Calculated properties

HSE06 on r2SCAN geometries predicts that an O atom (bonded to 1 In and 2 Ga; 3.94 Å from the defect) at interstitial H (charge +1; as a hydroxyl; nearest metals In at 2.7 Å, In at 2.8 Å, In at 2.8 Å, In at 3.0 Å and In at 3.0 Å) in amorphous In-Ga oxide (In:Ga = 3:1) (remark: such values missed their lab check; a learned potential made the glass; includes a lasting rearrangement of the glass) has a ¹⁷O quadrupolar coupling constant C_Q of 6.22 MHz.